First-principles data

## amorphous InGaZnO₄ quenched at 3 K/ps, O atom (bonded to 3 Ga; 3.09 Å from the defect) at an O vacancy (charge +2; the missing O was bonded to 2 In and 1 Zn; nearest metals In at 2.2 Å, Zn at 2.5 Å, Ga at 2.9 Å, In at 3.4 Å and Zn at 3.5 Å)
DFT (r2SCAN) results
remark: such values missed their lab check; a learned potential made the glass
¹⁷O C_Q: 6.01 MHz
quadrupolar asymmetry parameter η_Q: 0.48

## WSi2 (I4/mmm), (110) surface, C11b structure, 15.9 Å slab, relaxed in the 1×1 cell, cut between atomic planes 2.27 Å apart, with W and Si outermost on both sides, for the outermost Si atom
DFT (r2SCAN) results
vertical shift from the bulk lattice site (positive towards the vacuum): 0.03 Å
in-plane displacement from the bulk position: 0.03 Å
Bader effective charge Q: -0.07 e
nearest-neighbor Si-Si distance: 2.519 Å

## Si-terminated bare CoSi₂(111) surface (outermost trilayer Si-Co-Si), N atom (bonded to 2 C and Si) of intact adsorbed SiH(NMe2)3, surface coverage 0.91 nm⁻²
RPBE ΔSCF on r²SCAN+rVV10 geometries results
remark: not checked against measurements; at best metastable, as a reacted form is lower; the hole is probably overscreened in this small cell; a charge-transfer final state, so the main line may lie higher
N 1s core-level shift (CLS) referenced to N with 2 C and one Si as bonded neighbors in the free SiH(NMe2)3 molecule, corrected by adding the work function of the adsorbate-free surface: 1.44 eV

## hydroxylated monoclinic ZrO2(-111), with 4.5 bridging OH per nm²
HSE06 ΔSCF on r²SCAN+rVV10 geometries results
remark: its lab check passed, but had no case like this; its calibration, in a metal, may not carry over
interior Zr 3d5/2 XPS peak position (ca. 5 Å deep) on a vacuum-referenced binding-energy scale calibrated with one measured line: 186.12 eV